{"compound": "orthorhombic MnFe₃O₅", "space_group": "Cmcm", "method": "HSE06", "calculated band gap Eg [eV]": 1.71}
{"compound": "orthorhombic ordered Sr₁.₅Ca₁.₅Zn₂", "space_group": "Amm2", "method": "r²SCAN", "average Bader volume of Sr [Å³]": 24.1, "average Bader volume of Ca [Å³]": 25.6, "average Bader volume of Zn [Å³]": 42.9}
{"compound": "rhombohedral RbRhF₆", "space_group": "R-3", "method": "r²SCAN", "c-axis hole effective mass [m_0]": 20}
{"compound": "rhombohedral Cu₄GeP₁₀", "space_group": "R3m", "method": "r²SCAN", "3p-projected electron count per P site in the occupied bands": 3.6, "occupied P 3p band centre relative to the VBM [eV]": -4.56}
{"compound": "rhombohedral Li₂TcBr₆", "space_group": "R-3", "method": "r2SCAN+rVV10", "minimum technetium–bromine bond distance d_min [Å]": 2.52, "minimum lithium–bromine bond distance d_min [Å]": 2.69}
{"compound": "orthorhombic Ba₂PdCu₃", "space_group": "Fmmm", "method": "r²SCAN", "interband part of Im ε(ω) at a photon energy of 0.5 eV": 14, "interband part of Im ε(ω) at a photon energy of 0.75 eV": 16, "interband part of Im ε(ω) at a photon energy of 1 eV": 21, "interband part of Im ε(ω) at a photon energy of 1.25 eV": 20, "interband part of Im ε(ω) at a photon energy of 1.5 eV": 15, "interband part of Im ε(ω) at a photon energy of 2 eV": 12}
{"compound": "hexagonal EuNi₅", "space_group": "P6/mmm", "method": "r²SCAN", "plasma frequency [eV]": 4.03, "vF,rms [×10⁵ m/s]": 2.29, "ρ0λ product [×10⁻¹⁶ Ω m²]": 10.1, "minimum plasma energy ħω_p [eV]": 3.82, "largest principal plasma frequency [eV]": 4.41, "ρλ along the most favorable axis [×10⁻¹⁶ Ω m²]": 8.69}
{"compound": "orthorhombic KPtO₂", "space_group": "Cmcm", "method": "r²SCAN", "net magnetic moment μ [μB per atom]": 0.00}